Simulation summary

[PBEsol] Au₃BiLa₃Pt₂ (P-62m), (30-32) face: surface energy γ = 0.9 J/m2
[r²SCAN] Ca₂N₃P (Cmce), (101) face: surface energy γ = 1.1 J/m2
[r²SCAN] Hf₃Zn₁₁ (Immm), (130) face: surface energy γ = 1.5 J/m2
[r²SCAN] HfCoNi4 (F-43m), (331) surface: surface energy γ = 2.5 J/m2
[r²SCAN] Br₃CCs₄N (Aem2), (011) face: surface energy γ = 0.2 J/m2
[r²SCAN] Mn₃Pb (Cmcm), (110) face: surface energy γ = 0.7 J/m2
[r²SCAN] FeNi (Pmma), (111) surface: surface energy γ = 2.3 J/m2
[PBEsol] GeMnTi (P-62m), (10-11) face, NSP calculation: surface energy γ = 2.5 J/m2
[r²SCAN] BaO₆SrVW (R-3), (01-12) face: surface energy γ = 0.9 J/m2
[r2SCAN+U+rVV10] Cl₆MnRb₄ (R-3c), (10-11) face: surface energy γ = 0.3 J/m2
[r²SCAN] Al₂S₄Zn (P2₁), (001) face: surface energy γ = 0.2 J/m2
[r2SCAN+rVV10] MoP2S2 (P63/mmc), (10-13) surface (remark: may be polar): surface energy γ = 1.3 J/m2
[r²SCAN] AsK₃S₂Se₂ (Pnma), (010) face: surface energy γ = 0.2 J/m2
[r2SCAN+rVV10] Ru2OBr2Cl4 (C2/m), (40-1) surface: surface energy γ = 0.2 J/m2
[r²SCAN] FNbO₃Sn (Pna2₁), (100) face: surface energy γ = 0.5 J/m2
[r²SCAN] CCo₄N₅ (P-4m2), (201) face: surface energy γ = 1.1 J/m2
[r²SCAN] Rb3AuO (Pnma), (111) surface (remark: perhaps lowered by a distortion): surface energy γ = 0.2 J/m2
[r²SCAN] Ge₂LiP₃ (Cmc2₁), (010) face: surface energy γ = 0.6 J/m2
[r²SCAN] VCrAl (P-3m1), (01-12) surface: surface energy γ = 2.1 J/m2
[r²SCAN] Lu₂ReRu₉Sn₅Ta₃ (I-4m2), (100) face: surface energy γ = 2.1 J/m2
[r²SCAN] Fe4AlGeO8 (P21), (010) surface (remark: may be polar): surface energy γ = 1.3 J/m2
[r2SCAN+rVV10] Na₂Se₃Sn₂ (Cc), (20-1) face (remark: perhaps lowered by a distortion): surface energy γ = 0.4 J/m2
[PBEsol] RhRu₃ (P6₃/mmc), (0001) face: surface energy γ = 2.6 J/m2
[r2SCAN+rVV10] ordered LiIn₀.₅Ga₀.₅Se₂ (I-4), (110) face: surface energy γ = 0.6 J/m2